r²SCAN gives boundary diffusion of Ga in fcc Ir along the Σ11 (113)[1-10] symmetric tilt boundary (remark: this method missed its lab check) a segregation energy from the energetically most favorable site in bulk iridium (negative if exothermic) of -0.34 eV.